Calculated properties

* PtPd5Ag4 (space group P4/mmm): SCAN+rVV10 density of states within about 0.4 eV of the Fermi level 0.784 states/eV per atom